DFT results

Calculations on the gas-phase EI fragmentation SiF2Br + e⁻ → [SiF2]⁺ + Br + 2e⁻ with B2GP-PLYP-D3(BJ)//ωB97X-D3(BJ) (remark: not checked against measurements) yield a thermochemical threshold energy at 0 K of 12.57 eV.

With PBE0-D3(BJ)//ωB97X-D3(BJ), we obtain for the gas-phase dissociative electron attachment e⁻ + Hf(NMe2)3(OH) → Hf(NMe2)2(OH) + NMe2⁻ (remark: not checked against measurements) a thermochemical threshold energy at 0 K of 3.51 eV.

Calculations on dissociative electron attachment to gas-phase HOCH2CH2OH yielding HOCH2CH2O⁻ + H (parent molecule: ethylene glycol) with ωB97M-V//ωB97X-D3(BJ) (remark: not checked against measurements) yield a thermochemical threshold energy at 0 K of 2.21 eV.

With PBE0-D3(BJ)//ωB97X-D3(BJ), we obtain for the gas-phase dissociative ionization e⁻ + SeH(NHMe) → SeH + NHMe⁺ (rearranged) + 2 e⁻ (remark: not checked against measurements) a thermochemical threshold energy at 0 K of 8.24 eV.